{"formula": "crystalline Y/HfO2 interface, with 4.5 interfacial O atoms per nm²", "xc": "r2SCAN with HSE06 band edges", "remark": "a learned potential made the glass; doubtful", "hole Schottky barrier [eV]": 4.584}
{"formula": "crystalline MoAlN2/Al2O3 interface, with 7 interfacial O atoms per nm²", "xc": "r2SCAN with HSE06 band edges", "remark": "a learned potential made the glass; doubtful", "hole Schottky barrier [eV]": 2.947}
{"formula": "Al0.6Si0.4O0.68N0.68/4H-SiC", "xc": "r2SCAN with hybrid band edges", "remark": "a learned potential made the glass", "valence-edge offset (hole barrier) [eV]": 0.956}
{"formula": "crystalline MoTaN2/Al2O3 interface, with 2 interfacial O atoms per nm²", "xc": "r2SCAN with HSE06 band edges", "remark": "a learned potential made the glass; doubtful", "hole Schottky barrier [eV]": 4.11}
{"formula": "PdZr/Al2O3 interface", "xc": "r2SCAN with HSE06 band edges", "remark": "a learned potential made the glass; doubtful", "hole Schottky barrier [eV]": 4.417}
{"formula": "largely disordered Ca3Ru/ZrO2 interface, with 4.5 interfacial O atoms per nm²", "xc": "r2SCAN with HSE06 band edges", "remark": "a learned potential made the glass; doubtful", "hole Schottky barrier [eV]": 4.472}
{"formula": "Sc3In on amorphous HfO2", "xc": "r2SCAN with HSE06 band edges", "remark": "a learned potential made the glass; doubtful", "hole Schottky barrier [eV]": 4.489}
{"formula": "Nb0.9Al0.1O2.4/4H-SiC", "xc": "r2SCAN with hybrid band edges", "remark": "a learned potential made the glass", "valence-edge offset (hole barrier) [eV]": 2.399}
{"formula": "Nb3Be/HfO2 interface", "xc": "r2SCAN with HSE06 band edges", "remark": "a learned potential made the glass; doubtful", "hole Schottky barrier [eV]": 4.207}
{"formula": "IrNb/ZrO2 interface", "xc": "r2SCAN with HSE06 band edges", "remark": "a learned potential made the glass; doubtful", "hole Schottky barrier [eV]": 3.702}
{"formula": "B0.9Ti0.1O1.55/4H-SiC", "xc": "r2SCAN with hybrid band edges", "remark": "a learned potential made the glass", "valence-edge offset (hole barrier) [eV]": 3.304}
{"formula": "crystalline Hf3WN4/ZrO2 interface, with 7 interfacial O atoms per nm²", "xc": "r2SCAN with HSE06 band edges", "remark": "a learned potential made the glass; doubtful", "hole Schottky barrier [eV]": 3.685}
{"formula": "largely disordered MoTl on amorphous ZrO2 with 7 O/nm² between them", "xc": "r2SCAN with HSE06 band edges", "remark": "a learned potential made the glass; doubtful", "hole Schottky barrier [eV]": 3.153}
{"formula": "orthorhombic Fe3Al2Si4(010) on a cubic CsPbF3(100) substrate", "xc": "r2SCAN+rVV10 with HSE06 band edges", "remark": "this method failed a lab check: a barrier's change between two metals on one substrate", "hole Schottky barrier [eV]": 0.65}
{"formula": "crystalline Ru3Tl/HfO2 interface", "xc": "r2SCAN with HSE06 band edges", "remark": "a learned potential made the glass; doubtful", "hole Schottky barrier [eV]": 3.441}
{"formula": "crystalline WZr/ZrO2 interface, with 4.5 interfacial O atoms per nm²", "xc": "r2SCAN with HSE06 band edges", "remark": "a learned potential made the glass; doubtful", "hole Schottky barrier [eV]": 4.10}
{"formula": "largely disordered Lu3Nb/ZrO2 interface", "xc": "r2SCAN with HSE06 band edges", "remark": "a learned potential made the glass; doubtful", "hole Schottky barrier [eV]": 4.371}
{"formula": "largely disordered MgNb/ZrO2 interface, with 7 interfacial O atoms per nm²", "xc": "r2SCAN with HSE06 band edges", "remark": "a learned potential made the glass; doubtful", "hole Schottky barrier [eV]": 4.413}
{"formula": "Ta0.6Al0.4O2.1/4H-SiC", "xc": "r2SCAN with hybrid band edges", "remark": "a learned potential made the glass", "valence-edge offset (hole barrier) [eV]": 2.472}
{"formula": "crystalline MoAlC2 on amorphous HfSiO4 with 2 O/nm² between them", "xc": "r2SCAN with HSE06 band edges", "remark": "a learned potential made the glass; doubtful", "hole Schottky barrier [eV]": 4.776}
{"formula": "Y0.6Al0.4O1.5/GaN", "xc": "r2SCAN with hybrid band edges", "remark": "a learned potential made the glass", "valence-edge offset (hole barrier) [eV]": 1.187}
{"formula": "Pb3Cu on amorphous ZrO2", "xc": "r2SCAN with HSE06 band edges", "remark": "a learned potential made the glass; doubtful", "hole Schottky barrier [eV]": 3.678}
{"formula": "Mo3Y on amorphous ZrO2", "xc": "r2SCAN with HSE06 band edges", "remark": "a learned potential made the glass; doubtful", "hole Schottky barrier [eV]": 4.334}
{"formula": "crystalline Rh3Pb on amorphous HfO2", "xc": "r2SCAN with HSE06 band edges", "remark": "a learned potential made the glass; doubtful", "hole Schottky barrier [eV]": 3.281}